Calculated properties

According to DFT-PBEsol, the tin impurity atom on the (111) facet of cobalt (Co) (space group No. 225) (surface: vicinal (332) (unreconstructed), step: B (close-packed, triangular microfacet), terrace width: 11.3 Å, line density: 1 Sn/7.3 Å of step, site: substitutional Sn_Co (top layer, step foot)) has a height above the unrelaxed step edge of -1.71 Å, an offset from the unrelaxed step edge towards the lower terrace of 0.87 Å and a shortest Sn-Co distance of 2.50 Å.
According to DFT-PBEsol, the B adatom on the (0001) surface of ruthenium metal (Ru) (space group No. 194) (unreconstructed, stepped (01$\bar{1}$9) surface, average terrace width 10.5 Å, A and B steps alternating, at the close-packed B step (triangular microfacet), B adsorbed at the step at one per 8.1 Å of step, bonded to 1 upper-edge Ru, 1 terrace Ru and 2 step-foot Ru) has a height above the unrelaxed step edge of -0.65 Å, an offset from the unrelaxed step edge towards the lower terrace of 1.77 Å and a shortest B-Ru distance of 2.01 Å.
At the DFT-PBEsol level, the gold impurity atom on the (110) facet of molybdenum (Mo) (space group No. 229) ((5 4 $\bar{1}$) vicinal slab, no reconstruction, steps ∥ [1$\bar{1}$1], terraces 11.5 Å across, 1 Au/8.1 Å of step, Au-for-Mo substitution in the surface layer at the step foot) shows a height above the unrelaxed step edge of -1.71 Å, an offset from the unrelaxed step edge towards the lower terrace of 1.62 Å and a shortest Au-Mo distance of 2.67 Å.